DFT results

PBEsol on r²SCAN geometries run on F/Si(100) at a coverage of 13.5 atoms/nm² (starting from the clean p(2×2) buckled-dimer surface), one impact of a neutral 25 eV Kr atom, 0° incidence (along the normal), aimed 0.1 Å from the top Si atom, passing an F 0.8 Å above the top at 1.30 Å and another F 0.6 Å above the top at 1.50 Å, slab temperature 0 K (remark: not checked against measurements; the slab is thin for this impact; one trajectory, not a mean) finished: lasting energy change (of the relaxed slab and whatever left it, at rest, over the untouched slab and the free projectile) = 3.49 eV